Calculated properties

Task: estimate the DFT-r2SCAN result for SrRu<sub>2</sub>Zn<sub>2</sub>B (P4/mmm).
Answer: reflectance at 450 nm 43 %, reflectance at 550 nm 38 %, reflectance at 633 nm 36 % and reflectance at 650 nm 37 %

Q: What does DFT-HSE06 give for RaPdCl<sub>6</sub> (R-3m)?
A: The computed energy band gap is 1.79 eV.

Q: What does r²SCAN+U give for SrTi2Nb2O6 (P4/mmm)?
A: The single-crystal elastic constant C11 is 408 GPa, the single-crystal elastic constant C12 is 108 GPa, the single-crystal elastic constant C13 is 104 GPa, the single-crystal elastic constant C33 is 318 GPa, the single-crystal elastic constant C44 is 74.5 GPa and the single-crystal elastic constant C66 is 115 GPa.

Task: estimate the DFT-r2SCAN result for RaIrF6 (R-3).
Answer: convex hull distance ΔE<sub>hull</sub> 0.0 meV atom⁻¹, E<sub>coh</sub> 4.44 eV/atom, crystallographic density D<sub>x</sub> 7.31 g/cm3 and DFT+SOC formation energy -2.733 eV/atom

Task: estimate the DFT-r2SCAN result for Tl2NiNp3O12 (C2/m).
Answer: density of states effective mass for electrons 15 m₀, conduction band effective density of states N<sub>c</sub> at room temperature 1.5e+21 per cm³, E(next same-spin CB) − E(lowest CB) 0.00 eV, separation between E<sub>c</sub>↑ and E<sub>c</sub>↓ 0.04 eV, m<sub>h</sub>* (DOS) 19 m₀ and effective density of states for holes at room temperature 2.1e+21 per cm³

Q: What does r²SCAN+rVV10 give for RbCeCdS<sub>3</sub> (Cmcm)?
A: The electron effective mass along a is 9.9 m₀ and the m<sub>e</sub>* along c is 30 m₀.

Task: estimate the DFT-r2SCAN result for TaCoNiZn (F-43m).
Answer: avg. Bader charge (Ta) 1.16 e, avg. Bader charge (Co) -0.50 e, avg. Bader charge (Ni) -0.70 e and avg. Bader charge (Zn) 0.04 e

Q: What does DFT-r2SCAN give for ScMg<sub>2</sub>Au<sub>2</sub>Zn<sub>2</sub> (R-3m)?
A: The unscreened Drude plasma energy is 4.71 eV, the lowest principal unscreened plasma frequency is 2.91 eV, the lowest plasmon excitation energy is 11.61 eV, the LSPR quality factor −ε′/ε″ (λ = 633 nm) is 0.53, the fraction of incident sunlight absorbed by an opaque specimen is 37 % and the luminous transmittance of a 10 nm thick film is 35 %.